{"compound": "trigonal Cd₂SnS₂Se", "space_group": "P3m1", "method": "GGA-PBEsol", "formation energy [eV/atom]": -0.51}
{"compound": "tetragonal CsLiCl₂", "space_group": "P4/nmm", "system": "tellurium atom occupying a chlorine lattice site (TeCl) (6-fold site), 1 out of 16", "method": "r²SCAN", "substitution energy [eV]": 3.92}
{"compound": "W3VS7Te", "space_group": "P3m1", "method": "r²SCAN+D3(BJ)", "density of states within about 0.4 eV of the Fermi level [states/eV per atom]": 0.112, "spin polarisation near the Fermi level [%]": -50.37, "largest spin moment on one atom [μB]": 0.821}
{"compound": "CdHg4Te5", "space_group": "I-4", "system": "Sb substituting for Te (next to 4 Hg), 1 in 15", "method": "DFT-LDA", "substitution energy [eV]": 0.83}